Calculations on Ag2GeTe3 (Cmc2_1) with DFT-PBEsol (remark: doubtful: the gap is so narrow that the bands may be crossed or inverted) yield a calculated electronic band gap of 0.09 eV. Experiment gives Ag2GeTe3 (phase not stated) a band gap of 0.25 eV (electrical).
With DFT-PBEsol, we obtain for B2NP(11-20) surface (R3m) (d_slab = 5.8 Å) an ionization potential of 5.15 eV.
With DD-r²SCANH, we obtain for zincblende GaN a calculated largest gap near EF of 3.495 eV and a calculated HOMO-LUMO energy gap ΔEHL of 3.495 eV. Measurements on GaN (F-43m) find a band gap of 3.3 eV (zincblende, 0 K, direct).
Calculations on In3PtSn2Y3 (P-62m) with DFT-PBEsol yield a ΔHf of -0.75 eV atom⁻¹.
Calculations on Al2As3Ga(100) surface (Cmc2_1) (d_slab = 12.0 Å) with DFT-HSE06 yield an electron affinity of 3.73 eV.
Calculations on a (101) slab of AgPt4 (~10 Å slab cut parallel to {531} of the cubic parent structure, with Pd occupying the outermost Pt sites) with DFT-HSE06 yield a work function φ of 4.80 eV.
With r²SCAN+SOC, we obtain for the point defect Ge_C (site 1 of 8) in C4NbSi3 (Pm) (substitution level 1/16) a near-Fermi-level density of states (DOS, window half-width ≈ 0.4 eV) of 0.191 states/eV per atom.
With HISS, we obtain for T′-La4Ni3O8 a highest spin moment of any atom of 0.793 μ_B.
Calculations on the point defect W_Ta in BiLi2O6Ta (R3) (substitution level 1/4) with TASK yield a calculated largest gap near EF of 1.793 eV and a calculated HOMO-LUMO energy gap ΔEHL of 0.000 eV.
With DFT-PBEsol, we obtain for AgBaI3(001) surface (C2/m) (d_slab = 10.2 Å) an ionization potential of 5.57 eV.
Calculations on the point defect Au_Co in AlCo2Mn (Fm-3m) (substitution level 1/16) with DFT-PBEsol yield a lattice parameter a of 5.676 Å, an average distance from the dopant site to its 8 nearest neighbors of 2.555 Å and a relative variation of the volume per atom of 2.733 %.
With DFT-r2SCAN, we obtain for the neutral point defect Li_i in Ba2S4Si (P2_1/m) (28-atom simulation cell) (remark: doubtful: the cell may not be fully relaxed) a calculated largest gap near EF of 3.250 eV.
Calculations on the point defect Si_As (site 1 of 2) in As3NSn2Zn2 (C2) (substitution level 1/12) with DFT (LDA) (remark: doubtful: the moment doesn't fit the electron count, so bands are partly filled on this k-mesh) yield a calculated HOMO-LUMO energy gap ΔEHL of 0.000 eV.
Calculations on FeGaMn(110) surface (I4mm) (d_slab = 3.7 Å) with PBEsol+DMFT yield a long-time d-shell moment in the paramagnet (maximum over sites) of 3.386 μ_B and a largest equal-time local magnetic moment of any d shell of 3.570 μ_B.
With DFT-PBEsol, we obtain for the point defect Fe_Ni in Al3Co6Ni2Pt (P-1) (substitution level 1/4) a lattice parameter a of 4.353 Å, a lattice parameter b of 5.106 Å, a unit-cell edge length c of 6.693 Å, an average distance from the dopant site to its 12 nearest neighbors of 2.518 Å and a relative variation of the volume per atom of 0.177 %.
Calculations on Al3CuPd4(110) surface (P4/mmm) (d_slab = 4.3 Å) with DFT-HSE06 yield a near-Fermi-level density of states (DOS, window half-width ≈ 0.2 eV) of 0.328 states/eV per atom.
With DFT-r2SCAN, we obtain for the neutral point defect Tl_Pd in Br4PdTl2 (P4/mmm) (28-atom simulation cell) a calculated largest gap near EF of 1.172 eV and a calculated HOMO-LUMO energy gap ΔEHL of 0.256 eV.
Calculations on the (001) surface of Gd2SCl4 (C2/c) (10.3 Å film) with DFT-r2SCAN yield an electron affinity of 5.01 eV.
Calculations on the point defect Au_Ir (next to 10 Ir and 2 Ti) in Ir7Ti (Fm-3m) (substitution level 1/28) with DFT-PBEsol yield a near-Fermi-level density of states (DOS, window half-width ≈ 0.4 eV) of 0.746 states/eV per atom.
With DFT-HSE06, we obtain for AuKTe2(100) surface (P4/mbm) (d_slab = 12.1 Å) a calculated electronic band gap of 1.42 eV.
Calculations on the point defect Au_Ti in δ′-NTi2 (substitution level 1/20) with BEEF-vdW (remark: doubtful: it includes the strain energy of another functional's geometry) yield a ΔE_sub of 3.35 eV.
With DFT-HSE06, we obtain for O4VW(110) surface (I4_1md) (d_slab = 4.7 Å) a magnetic moment per atom of 0.17 μB/atom.
With HSE12s, we obtain for BeS2Zn(010) surface (Pmn2_1) (d_slab = 21.7 Å) an electron affinity of 2.79 eV.
Calculations on the point defect Hf_Zn in stannite-type Cu2GeSe4Zn (substitution level 1/4) with DFT-HSE06 yield a calculated HOMO-LUMO energy gap ΔEHL of 0.000 eV.